First-principles data

When gaseous Cr(C2H4)(CO)5⁺ (doublet, cation of: pentacarbonyl(ethylene)chromium) is calculated with ωB97X-D3(BJ), the zero point energy (ZPE) is 2.621 eV.